Simulation summary

Within r2SCAN+rVV10, a sheet of SnZnS2 is found to have a lattice constant a of 3.809 Å, a mean distance to the nearest neighbour of 2.413 Å and a height between the outermost atoms of 4.559 Å.